amorphous Ge–Te–S (20 at.% Ge, 34 at.% Te and 46 at.% S); r2SCAN with HSE06's shift (remark: a learned potential made the glass); n at 1550 nm: 2.893
amorphous HfZrNbOx (Hf:Zr:Nb = 50:26:24); DFT (r2SCAN) (remark: a learned potential made the glass); static dielectric constant ε0: 21.1
amorphous Ge–Te–S (26 at.% Ge, 24 at.% Te and 50 at.% S); r2SCAN+rVV10 (remark: a learned potential made the glass); density: 3.588 g cm⁻³; elastic modulus (E): 16.5 GPa; average coordination number: 2.53; mean nearest-neighbour bond distance: 2.345 Å; energy of formation: -0.182 eV/atom
amorphous Ti75Pb25 oxide; DFT (r2SCAN) (remark: a learned potential made the glass); static dielectric constant ε0: 31.9